Simulation summary

formula & symmetry & case & functional & μ$_{tot}$ per 2-atom cell (shear strain γ = 0%) [μB] & μ$_{tot}$ per 2-atom cell (shear strain γ = 1.4%) [μB] & μ$_{tot}$ per 2-atom cell (shear strain γ = 3.5%) [μB] & μ$_{tot}$ per 2-atom cell (shear strain γ = 7%) [μB] & μ$_{tot}$ per 2-atom cell (shear strain γ = 10.5%) [μB] \\
\hline
Co & P63/mmc & in shear on (11-20) along [0001], other stresses relaxed & PBEsol & 3.14 & 3.14 & 3.14 & 3.15 & 3.16 \\